{"formula": "InGaZnO4 (amorphous, quench rate = 270 K/ps)", "case": "O atom (bonded to 2 In and 2 Zn; 2.84 Å from the defect) at an O vacancy holding two H (charge +2; as one H on metal and a hydroxyl; the missing O was bonded to 1 In, 1 Ga and 2 Zn; nearest metals Ga at 1.8 Å, In at 2.1 Å, Zn at 2.4 Å, Zn at 2.5 Å and In at 3.5 Å)", "xc": "HSE06 on r2SCAN geometries", "remark": "such values missed their lab check; a learned potential made the glass", "C_Q(¹⁷O) [MHz]": 1.53}
{"formula": "a-InGaZnO (In:Ga:Zn = 3:1:2)", "case": "O atom (neighbours Zn at 1.95 Å (which has 5 O), In at 2.05 Å (5 O), In at 2.05 Å (5 O); 2.61 Å from the defect) at an O vacancy holding one H (charge +1; as H on metal; the missing O was bonded to 3 In; nearest metals In at 2.0 Å, In at 2.3 Å, In at 2.5 Å, Zn at 3.6 Å and In at 3.7 Å)", "xc": "LAK on r2SCAN geometries", "remark": "such values missed their lab check; a learned potential made the glass", "C_Q(¹⁷O) [MHz]": 3.87, "EFG asymmetry parameter η": 0.14}
{"formula": "a-InGaZnO (In:Ga:Zn = 5:1:6)", "case": "O atom (bonded to 2 In and 2 Zn; 3.41 Å from the defect) at an O vacancy (charge 0; the missing O was bonded to 1 In and 3 Zn; nearest metals In at 1.5 Å, Zn at 1.8 Å, Zn at 1.9 Å, Zn at 2.6 Å and Zn at 3.0 Å)", "xc": "HSE06 on r2SCAN geometries", "remark": "such values missed their lab check; a learned potential made the glass", "C_Q(¹⁷O) [MHz]": 0.77}
{"formula": "amorphous oxide of In and Ga in the atomic ratio 1:1", "case": "O atom (bonded to 3 Ga; 2.81 Å from the defect) at interstitial H (charge -1; as H on metal; nearest metals Ga at 1.6 Å, Ga at 2.0 Å, Ga at 2.8 Å, In at 3.2 Å and In at 3.2 Å)", "xc": "DFT (r2SCAN)", "remark": "such values missed their lab check; a learned potential made the glass; usually not the lowest form at this charge", "C_Q(¹⁷O) [MHz]": 5.67, "EFG asymmetry parameter η": 0.27}